| Crystal | Symmetry | System | experimental value | Functional | Remark | Result |
|---|---|---|---|---|---|---|
| rocksalt germanium carbide | - | (001) in-plane biaxial strain of +3% | - | DFT-r2SCAN | - | min. optical phonon freq. at Γ (imag. as negative) -232.2 1/cm |
| ordered W0.75Mo0.25O3 | Pmm2 | (001) in-plane biaxial strain of -0.8% | - | DFT-PBEsol | - | min. optical phonon freq. at Γ (imag. as negative) -193.4 1/cm |
| Mg2CdCo3O6 | R3 | - | - | MACE-MPA-0 (machine-learned potential) | not the ground state | min. optical phonon freq. at Γ (imag. as negative) 80.58 1/cm |
| Ga2 Na6 Zn1 | R-3m | - | - | DFT-PBE | - | min. optical phonon freq. at Γ (imag. as negative) 41.76 1/cm |
| Cd1 Pb1 Se2 | P4/mmm | - | - | rVV10 | - | min. optical phonon freq. at Γ (imag. as negative) 23.70 1/cm |
| ZnSnO3 | R3m | +2.4% biaxial strain in the (0001) plane, other dimensions held | - | PET-MAD-S 1.6+D3(BJ) (machine-learned potential) | - | min. optical phonon freq. at Γ (imag. as negative) 126.5 1/cm |
| ordered Ga0.75In0.25N | C2/m | - | - | DFT-PBE | - | min. optical phonon freq. at Γ (imag. as negative) -80.98 1/cm |
| I2 P1 Pb1 Y1 | P-6m2 | - | - | rVV10 | - | min. optical phonon freq. at Γ (imag. as negative) -94.18 1/cm |
| Ca3 Ga1 | Fm-3m | - | - | SevenNet-l3i5 (machine-learned potential) | - | min. optical phonon freq. at Γ (imag. as negative) 23.24 1/cm |
| CdHgZnTe3 | P3m1 | -2.4% biaxial strain in the (0001) plane | - | Stillinger-Weber (force field) | - | min. optical phonon freq. at Γ (imag. as negative) 35.95 1/cm |
| Fe1 Ni3 Pd3 Pt1 | P-4m2 | - | - | PET-OMat-S (machine-learned potential) | - | min. optical phonon freq. at Γ (imag. as negative) 98.26 1/cm |
| ordered In0.25Ga0.75S | P3m1 | - | - | PET-MAD-S 1.6+D3(BJ) (machine-learned potential) | - | min. optical phonon freq. at Γ (imag. as negative) 15.78 1/cm |
| B1 O4 V1 | Cmmm | - | - | DFT-PBEsol | - | min. optical phonon freq. at Γ (imag. as negative) -477.9 1/cm |
| iron(III) tantalate (FeTaO4) | P21/c | - | - | PET-OMat-S (machine-learned potential) | - | min. optical phonon freq. at Γ (imag. as negative) 65.87 1/cm |
| Ag2 Au1 In1 | P3m1 | - | - | PET-OMat-S (machine-learned potential) | - | min. optical phonon freq. at Γ (imag. as negative) 47.73 1/cm |
| Cl3 I3 In1 Sb1 | P3 | - | - | PBE+D3(BJ) | - | min. optical phonon freq. at Γ (imag. as negative) 48.61 1/cm; mean electronic dielectric constant ε∞ 5.079; static refractive index n(0) averaged over directions 2.254 |
| Ag1 Rb5 Se3 | P-62m | - | - | DFT-PBE | - | min. optical phonon freq. at Γ (imag. as negative) 20.00 1/cm |
| ordered Hf0.4Zr0.6N | R-3m | - | - | DFT-PBE | - | min. optical phonon freq. at Γ (imag. as negative) 91.25 1/cm |
| ordered In0.5Ga0.5S | R3m | - | - | PET-MAD-S 1.6+D3(BJ) (machine-learned potential) | - | min. optical phonon freq. at Γ (imag. as negative) 56.95 1/cm |
| ordered GaTe0.25Se0.75 | P3m1 | (0001) in-plane biaxial strain of -3% | - | PBE+D3(BJ) | - | min. optical phonon freq. at Γ (imag. as negative) 18.58 1/cm |
| Hg1 Se1 Te1 Zn1 | R3m | - | - | DFT-r2SCAN | - | min. optical phonon freq. at Γ (imag. as negative) 28.76 1/cm |
| Ir4ZrGa3 | Im-3m | - | - | PET-MAD-S 1.6 (machine-learned potential) | - | min. optical phonon freq. at Γ (imag. as negative) 70.54 1/cm |
| ordered In0.5Ga0.5N | P3m1 | at a pressure of 3 GPa | - | GFN1-xTB (tight binding) | - | min. optical phonon freq. at Γ (imag. as negative) 77.03 1/cm |
| carbon (C) | Fmmm | uniaxially strained by -1% along [100] | - | GFN1-xTB (tight binding) | - | min. optical phonon freq. at Γ (imag. as negative) 759.5 1/cm |
| Sc3Zr2N3O4 | Immm | - | - | SevenNet-l3i5 (machine-learned potential) | - | min. optical phonon freq. at Γ (imag. as negative) -313.6 1/cm |
| Mg1 O8 P2 Si1 | Amm2 | - | - | MACE-MPA-0+D3(BJ) (machine-learned potential) | - | min. optical phonon freq. at Γ (imag. as negative) 119.1 1/cm |
| C3 Si2 Sn1 | P3m1 | (0001) in-plane biaxial strain of -2% | - | PET-OMAD-S (machine-learned potential) | - | min. optical phonon freq. at Γ (imag. as negative) 131.1 1/cm |
| Cd1 Sb2 Si1 | P4/mmm | - | - | SevenNet-0 (machine-learned potential) | - | min. optical phonon freq. at Γ (imag. as negative) -45.97 1/cm |
| Al4 Ni1 Pt1 | I422 | - | - | MACE-MPA-0 (machine-learned potential) | - | min. optical phonon freq. at Γ (imag. as negative) 132.0 1/cm |
| ordered WSe1.5S0.5 | - | sheet, biaxially strained in plane by +1% | - | PET-OMAD-S (machine-learned potential) | - | min. optical phonon freq. at Γ (imag. as negative) 98.74 1/cm |
| CaFCl | P4/nmm | +0.75% biaxial strain in the (001) plane | unstrained CaFCl (rorisite, P4/nmm): refractive index 1.635 (at 589 nm, along c) | DFT (LDA) | - | min. optical phonon freq. at Γ (imag. as negative) 151.4 1/cm; mean electronic dielectric constant ε∞ 3.247; static refractive index n(0) averaged over directions 1.802; birefringence (ne − no) -0.033 |
| Ca1 Hg1 Se3 Sn1 | P-6 | - | - | MACE-MPA-0 (machine-learned potential) | - | min. optical phonon freq. at Γ (imag. as negative) 16.28 1/cm |